According to r2SCAN+rVV10, La₄PdTe₃ (Cmmm) has a density of electronic states at ε_F of 0.64 per eV per atom. According to r2SCAN shifted to the HSE06 gap, O₆Sr₃W (R-3) has an absorption threshold for vertical transitions at α = 1 μm⁻¹ of 4.95 eV, a theoretical absorption edge offset above E_g of 0.20 eV, an absorption threshold for vertical transitions at α = 10 μm⁻¹ of 5.30 eV, an α_dir(589 nm) of 0.00 per μm and an ideal solar conversion efficiency of a 0.5 micron thick PV cell without phonon-assisted absorption of 0.0 %. According to r2SCAN meta-GGA, CaGaSn2 (I4/mmm) has a dip position in the reflection spectrum of 410 nm and a dip reflectivity R_dip of 70 %. According to r2SCAN meta-GGA, AlIr₆Sc₅ (Immm) has an average QTAIM atomic volume of Sc of 9.2 Å3, an average QTAIM atomic volume of Ir of 23.4 Å3 and an average QTAIM atomic volume of Al of 5.8 Å3. According to r2SCAN meta-GGA, CaS₂ (I4/mcm) has a nearest-neighbour spacing d(S–S) of 2.10 Å and a minimum Ca–S interatomic distance of 2.95 Å. At the r2SCAN meta-GGA level, HfZrRhCu (Amm2) shows a Hf 5d electron count per atom (filled states) of 3.0, a barycentre of the filled part of the Hf 5d band referenced to the Fermi energy of -2.46 eV, a Zr 4d electron count per atom (filled states) of 3.1, a barycentre of the filled part of the Zr 4d band referenced to the Fermi energy of -2.29 eV, a Rh 4d electron count per atom (filled states) of 8.3 and a barycentre of the filled part of the Rh 4d band referenced to the Fermi energy of -3.20 eV. According to HSE06 hybrid DFT, La₅RhSe₄ (I4/mmm) has a theoretical band gap of 0.00 eV. According to r2SCAN+rVV10, Se₈VW₃ (P-6m2) has a net magnetic moment μ of 0.08 μ_B/atom. At the r2SCAN meta-GGA level, In₅IrPd₄ (P4/mmm) shows an average Bader charge of Ir of -0.96 e, an average Bader charge of Pd of -0.61 e and an average Bader charge of In of 0.68 e. According to r2SCAN meta-GGA, AsLi₂OY (P4/mmm) has a heat of formation of -1.94 eV atom⁻¹. At the r2SCAN meta-GGA level, IrRh₄Sn₃Sr₂ (P-4m2) shows a 11 component of the elastic stiffness tensor in Voigt notation of 154 GPa, a 12 component of the elastic stiffness tensor in Voigt notation of 74.5 GPa, a 13 component of the elastic stiffness tensor in Voigt notation of 93.6 GPa, a 33 component of the elastic stiffness tensor in Voigt notation of 160 GPa, a 44 component of the elastic stiffness tensor in Voigt notation of 36.9 GPa and a 66 component of the elastic stiffness tensor in Voigt notation of 36.9 GPa. According to r2SCAN meta-GGA, ScCu5 (P6/mmm) has a 11 component of the elastic stiffness tensor in Voigt notation of 199 GPa, a 12 component of the elastic stiffness tensor in Voigt notation of 94.0 GPa, a 13 component of the elastic stiffness tensor in Voigt notation of 95.7 GPa, a 33 component of the elastic stiffness tensor in Voigt notation of 237 GPa and a 44 component of the elastic stiffness tensor in Voigt notation of 50.1 GPa.